## Ca(NH3)2(BH4)2 [Pbcn]
r2SCAN+rVV10 results
hole mass (along c): 1.4 m_e
hole mass (along b): 3.3 m_e
hole mass (along a): 7.0 m_e

## Cu2SnS2 [Pm]
DFT (r2SCAN) results
hole mass (along b): 0.51 m_e
hole mass (at 3° from c): 0.82 m_e
hole mass (at 3° from the normal to the bc plane): 6.2 m_e

## SrAu2GeSe2S2 [C2]
r2SCAN+rVV10 results
hole mass (at 4° from the normal to the bc plane): 0.34 m_e
hole mass (along b): 0.50 m_e
hole mass (at 4° from c): 1.9 m_e

## Na(ClO2)F2 [Cmcm]
DFT (r2SCAN) results
hole mass (along a): 0.97 m_e
hole mass (along c): 28 m_e

## Sr3Ag2Fe2O5Se2 [I4/mmm]
DFT (r2SCAN) results
hole mass (in the ab plane): 0.61 m_e

## Na2CdMnBr6 [R3]
r2SCAN+U+rVV10 results
hole mass (in the ab plane): 1.7 m_e
hole mass (along c): 1.2 m_e

## C9H12N6OS [P-1]
r2SCAN+rVV10 results
hole mass (at 9° from [101]): 3.0 m_e
hole mass (at 3° from [11−1]): 7.0 m_e
hole mass (at 24° from b): 18 m_e

## Tl4Y3BiS8 [R-3m]
r2SCAN+rVV10 results
hole mass (in the ab plane): 0.59 m_e
hole mass (along c): 0.24 m_e

## BaNi2S3 [P41212]
DFT (r2SCAN) results
hole mass (in the ab plane): 1.8 m_e
hole mass (along c): 4.3 m_e

## KHgI3 [Pna21]
r2SCAN+rVV10 results
hole mass (along c): 0.62 m_e
hole mass (along a): 2.5 m_e
hole mass (along b): 2.6 m_e

## LiTlCuF6 [P-31c]
DFT (r2SCAN) results
hole mass (in the ab plane): 7.4 m_e

## Ca2AlTiSi2O9F [P-1]
DFT (r2SCAN) results
hole mass (at 6° from a): 5.5 m_e
hole mass (at 16° from b): 11 m_e
hole mass (at 9° from the normal to the ab plane): 19 m_e

## PbAlCl5 [C2/c]
r2SCAN+rVV10 results
hole mass (along c): 0.25 m_e
hole mass (normal to the bc plane): 2.5 m_e
hole mass (along b): 17 m_e

## YCuOS [P4/nmm]
DFT (r2SCAN) results
hole mass (in the ab plane): 0.94 m_e
hole mass (along c): 4.0 m_e

## CsNpBr6 [C2/c]
r2SCAN+rVV10 results
hole mass (along b): 6.7 m_e
hole mass (at 3° from the normal to the ab plane): 11 m_e
hole mass (at 3° from a): 16 m_e

## RuOF3 [P212121]
DFT (r2SCAN) results
hole mass (along b): 0.51 m_e
hole mass (along c): 7.7 m_e